DFT results

tungsten pentoxide(110) surface in Cmmm, No. 65 by r2SCAN → work function Φ 4.3 eV
Ta4TiS10 in R3m, No. 160 by r2SCAN → bulk elastic modulus 40 GPa
ZnCu2SiTe2S2 in C2, No. 5 by HISS → band gap calculated with HISS 2.22 eV, calculated difference between the lowest direct and fundamental band gaps (E_dir − E_g) in HISS 0.00 eV
NiTlS in P4/nmm, No. 129 by r2SCAN+rVV10 (remark: the magnetic order is undecided) → net magnetic moment μ 0.1 μ_B/atom